amorphous oxide of In and Zn in the atomic ratio 2:1, O atom (bonded to 3 In and 1 Zn; 3.57 Å from the defect) (the higher in coupling of 2 such) at an O vacancy (charge +2; the missing O was bonded to 3 In; nearest metals In at 2.0 Å, In at 2.5 Å, In at 3.4 Å, In at 3.5 Å and In at 3.7 Å) / LAK on r²SCAN geometries (remark: such values missed their lab check; a learned potential made the glass) / NQCC C_Q for ¹⁷O: 3.36 MHz
protonolysis reaction ScBr3(g) + H2O2(g) → Sc(OOH)Br2(g) + HBr(g) / ωB97M-V//ωB97X-D3(BJ) (remark: this method missed its lab check on transition metals' reaction enthalpies) / ΔrH(298 K): -19.8 kJ mol⁻¹ / reaction Gibbs energy ΔrG at 100 °C and 1 bar: -17.4 kJ mol⁻¹ / reaction Gibbs energy ΔrG at 200 °C and 1 bar: -17.0 kJ mol⁻¹ / reaction Gibbs energy ΔrG at 300 °C and 1 bar: -16.8 kJ mol⁻¹ / reaction Gibbs energy ΔrG at 400 °C and 1 bar: -16.7 kJ mol⁻¹
bare W(110) facet, reaction W(CO)5* → W(CO)4* + CO* (further dissociation; following W(CO)6 → W(CO)5* + CO*; the grafted W is bonded to four W of the surface), 1.13 nm² cell / transition-state theory on r²SCAN+rVV10 (remark: not checked against measurements) / log10[k(100 °C)/s⁻¹], starting from the first state of the path: 9.0 / log10[k(200 °C)/s⁻¹], starting from the first state of the path: 9.9 / log10[k(300 °C)/s⁻¹], starting from the first state of the path: 10.4 / log10[k(400 °C)/s⁻¹], starting from the first state of the path: 10.8
α-Al2O3 (R-3c), Si–Si defect pair (Si_Al–Si_Al), charge -1, spin 1/2, about C3 symmetry, nucleus: Si with 3 O at 1.63 Å and 1 Si at 2.15 Å, part of the defect, 2.15 Å from the atom with the most spin / DD-PBE0 on HSE06 geometries (remark: this charge is never the stable one) / net unpaired spin inside the atomic Voronoi polyhedron: 0.004 electrons
bare (110)-oriented tantalum surface, ordered monolayer of the phosphonic acid C2H7O3P (R-PO(OH)2 → RPO3H* + ½ H2, R = ethyl) / BEEF-vdW on rev-vdW-DF2 geometries (remark: not checked against measurements; a small difference, which magnifies errors) / energy change per molecule added on taking the packing density from 3.72 to 4.35 per nm² (negative if energy is released): -3.7 eV / energy change per molecule added on taking the packing density from 4.35 to 5.21 per nm² (negative if energy is released): -0.7 eV
AlN, Si–vacancy defect pair (Si_Al–Va_N), net spin 0 μB at charge 0 and 1 μB at charge -1 / r2SCAN (remark: such barriers missed their lab check, and real ones can be far lower) / Eb,n (classical, CC diagram, q = 0 before capture): 0.00 eV / Marcus barrier for electron capture in charge state 0: 0.00 eV
cubic BAs, Mn at the B position, net spin 4 μB at charge 0 and 5 μB at charge -1 / r2SCAN (remark: such values missed their lab check) / FWHM at 0 K of the luminescence from electron capture by a centre of charge 0: 0.10 eV / emission linewidth at 0 K for hole capture by the -1 charge state: 0.07 eV
the reaction cyclo[CH2CH2CH2CH2CH]* → cyclo[CH2CH2CH2CHCH]* + H* on Ir(100) / harmonic transition-state theory on optB88-vdW//rev-vdW-DF2 (remark: the same calculation in rev-vdW-DF2 missed its lab check on barriers) / log10(kf/s⁻¹) at 200 °C: 10.6 / log10(kf/s⁻¹) at 300 °C: 11.0 / log10(kf/s⁻¹) at 400 °C: 11.3 / log10 of the site-normalized backward rate constant in s⁻¹ at unit coverages, 300 °C: 5.1